Calculated properties

strained cells' stresses (r2SCAN+rVV10) run on CuAg3Si2Te6 (#2) finished: longitudinal modulus used as AMSET input = 60 GPa
Boltzmann equation in r2SCAN run on Al6Ba4O13 (#217), temperature: 300 finished: average lattice thermal conductivity at room temperature from the Boltzmann transport equation with r2SCAN = 1.61 W/mK, minimum over directions of the lattice thermal conductivity κl at room temperature from r2SCAN Boltzmann transport = 1.61 W/mK, ratio of κL in the most conductive direction to that in the least conductive at room temperature (Boltzmann transport, r²SCAN) = 1.00, r2SCAN average phonon linewidth-to-frequency ratio at room temperature = 4.0 %, fractional contribution of intermode tunnelling to κph at room temperature from the phonon Boltzmann equation in r2SCAN = 31.92 %